Within HSE06 hybrid DFT, Sr2OTe (P4/nmm) is found to have a calculated Eg of 2.80 eV.
Within r²SCAN+U+rVV10, BrCl2MnTl (No. 123) is found to have a cell volume per atom of 26.3 Å^3/atom.
Within r2SCAN meta-GGA, BBaNRh (No. 129) is found to have a formation energy per atom of -0.79 eV per atom.
Within r2SCAN meta-GGA, B3H12Th (No. 226) is found to have an ε2 at 0.5 eV excluding the intraband (Drude) term of 5.8, an ε2 at 0.75 eV excluding the intraband (Drude) term of 12, an ε2 at 1 eV excluding the intraband (Drude) term of 1.9, an ε2 at 1.25 eV excluding the intraband (Drude) term of 2.6, an ε2 at 1.5 eV excluding the intraband (Drude) term of 4.3 and an ε2 at 2 eV excluding the intraband (Drude) term of 0.06.
Within r²SCAN shifted to the HSE06 gap, BrNbS (No. 216) is found to have a direct optical absorption coefficient α at λ = 589 nm of 19 per μm and an ideal solar conversion efficiency of a 0.5 micron thick PV cell without phonon-assisted absorption of 23.7 %.
Within HSE06 hybrid DFT, Mn11Ta4O21 (P-3c1) is found to have a maximum absolute local magnetic moment on Mn (atomic-sphere integration) of 4.22 Bohr magnetons.
ZnInAlS4 (I-4) was studied in r2SCAN meta-GGA, where its elastic modulus c11 equals 63.8 GPa, its elastic modulus c12 equals 31.2 GPa, its elastic modulus c13 equals 37.5 GPa, its elastic modulus c33 equals 65.1 GPa, its elastic modulus c44 equals 37.2 GPa and its elastic modulus c66 equals 33.4 GPa.
Within r²SCAN+rVV10, C4H8B8N2 (No. 15) is found to have an elastic modulus c44 of 5.5 GPa, an elastic modulus c55 of 9.3 GPa, an elastic modulus c66 of 6.1 GPa, an elastic modulus c15 of 0.7 GPa, an elastic modulus c25 of -3.0 GPa and an elastic modulus c35 of 3.4 GPa.